Computed values

We ran DFT-PBEsol on a neutral O vacancy (site 3 of 3) in Zn2V3MnO8 (C2/m) (28-atom cell) and found that its mean density of states in a window of roughly ±0.4 eV centred on E_F is 0.533 states/eV per atom, its spin polarization around the Fermi energy is 0.86 %, its M_tot per cell is 3.779 Bohr magnetons and its maximum site-projected spin moment is 3.438 Bohr magnetons.

We ran BEEF-vdW on La4 Ni1 Pt3 (Pmm2, orthorhombic) and found that its mean density of states in a window of roughly ±0.4 eV centred on E_F is 0.781 states/eV per atom.

When the neutral Rh vacancy (5-fold site) in Ge4 La2 Mg1 Rh3 (P-4m2, tetragonal) (30-atom cell) is calculated with DFT-r2SCAN, the mean density of states in a window of roughly ±0.4 eV centred on E_F is 0.577 states/eV per atom.

When In replacing Au (11-fold site) in Al2 Au3 Zr1 (P6₃/mmc, hexagonal) (1 in 18) is calculated with DFT-PBEsol, the mean density of states in a window of roughly ±0.4 eV centred on E_F is 0.407 states/eV per atom.

When a neutral Au-on-In antisite defect (next to 4 Au, 3 In and 3 Sn) in Au3 In3 Pd1 Sn3 (P3m1, trigonal) (30-atom cell) is calculated with DFT-r2SCAN, the mean density of states in a window of roughly ±0.4 eV centred on E_F is 0.322 states/eV per atom.

We ran optB88-vdW on Ge4 Si1 Sn7 (P3m1, trigonal) and found that its mean density of states in a window of roughly ±0.4 eV centred on E_F is 0.136 states/eV per atom.

We ran DFT (LDA) on the neutral C vacancy (site 1 of 3) in C5 Sc8 (C2/m, monoclinic) (26-atom cell) and found that its mean density of states in a window of roughly ±0.4 eV centred on E_F is 0.796 states/eV per atom.

When In replacing Si in ε-FeSi-type nickel monosilicide (1 in 16) is calculated with DFT-PBEsol (remark: doubtful: the average over energy may be far from the value at the Fermi level itself, and can even change the other way), the mean density of states in a window of roughly ±0.4 eV centred on E_F is 0.350 states/eV per atom.

When neutral interstitial Au in Au4 Ca3 In2 Zn2 (P-3m1, trigonal) (33-atom cell) is calculated with DFT-HSE06, the mean density of states in a window of roughly ±0.4 eV centred on E_F is 0.361 states/eV per atom.

We ran DFT-HSE06 on neutral interstitial Ga in Ga1 Ge1 Mg2 (P2₁/m, monoclinic) (32-atom cell) and found that its mean density of states in a window of roughly ±0.4 eV centred on E_F is 0.238 states/eV per atom.

When Ca3 Ga9 Zn2 (C2/m, monoclinic) is calculated with DFT-r2SCAN, the mean density of states in a window of roughly ±0.4 eV centred on E_F is 0.312 states/eV per atom.

We ran HSE12s on a neutral O interstitial in Ag2 Br6 Rh1 (P-31m, trigonal) (27-atom cell) and found that its mean density of states in a window of roughly ±0.4 eV centred on E_F is 0.626 states/eV per atom.

When a neutral N vacancy (site 1 of 5) in InGa5N5As (Cm) (36-atom cell) is calculated with r2SCAN+D3(BJ)-ATM, the mean density of states in a window of roughly ±0.4 eV centred on E_F is 0.102 states/eV per atom.

When Hf1 Mn3 Pt12 (P4/mmm, tetragonal) is calculated with r2SCAN+rVV10, the mean density of states in a window of roughly ±0.4 eV centred on E_F is 0.638 states/eV per atom, the spin polarization around the Fermi energy is 17.62 % and the maximum site-projected spin moment is 4.180 Bohr magnetons.

When Ag7 Hg1 Pd6 (C2, monoclinic) is calculated with DFT-r2SCAN, the mean density of states in a window of roughly ±0.4 eV centred on E_F is 0.351 states/eV per atom.

We ran vdW-DF3-opt2 on the neutral Cu vacancy (next to 8 Au, 2 Cu and 2 Ni) in Au4 Cu3 Ni1 (Pmmm, orthorhombic) (32-atom cell) and found that its mean density of states in a window of roughly ±0.4 eV centred on E_F is 0.523 states/eV per atom.

When a neutral Nb-on-vanadium antisite defect (site 2 of 2) in Nb1 O8 Ta1 V2 (Cmm2, orthorhombic) (24-atom cell) is calculated with DFT-r2SCAN, the mean density of states in a window of roughly ±0.4 eV centred on E_F is 0.268 states/eV per atom, the spin polarization around the Fermi energy is 71.42 %, the M_tot per cell is 8.001 Bohr magnetons and the maximum site-projected spin moment is 2.228 Bohr magnetons.

When C replacing N (site 2 of 7) in Hf1 N7 Ti2 Zr4 (R3m, rhombohedral) (4.76% C) is calculated with SOGGA11, the mean density of states in a window of roughly ±0.4 eV centred on E_F is 0.356 states/eV per atom.

We ran HSEsol on V2GaC (P63/mmc) and found that its mean density of states in a window of roughly ±0.4 eV centred on E_F is 0.419 states/eV per atom.

When In3 Mg2 Rh1 (Pmma, orthorhombic) is calculated with rev-vdW-DF2, the mean density of states in a window of roughly ±0.4 eV centred on E_F is 0.349 states/eV per atom.

When Rh6Al2B (Fm-3m) is calculated with DFT-PBEsol, the mean density of states in a window of roughly ±0.4 eV centred on E_F is 0.737 states/eV per atom.

We ran r2SCAN+rVV10 on Co replacing Pt in Cu3 Pt2 (C2/m, monoclinic) (1 in 12) and found that its mean density of states in a window of roughly ±0.4 eV centred on E_F is 0.529 states/eV per atom, its spin polarization around the Fermi energy is -8.80 %, its M_tot per cell is 2.623 Bohr magnetons and its maximum site-projected spin moment is 2.162 Bohr magnetons.

We ran DFT-r2SCAN on Au replacing Ag (site 1 of 4) in Ag5 Al7 (Pm, monoclinic) (1 in 10) (remark: doubtful) and found that its mean density of states in a window of roughly ±0.4 eV centred on E_F is 0.254 states/eV per atom.

When LaNi4Zn2 (I4/mmm) is calculated with DFT (LDA), the mean density of states in a window of roughly ±0.4 eV centred on E_F is 0.907 states/eV per atom.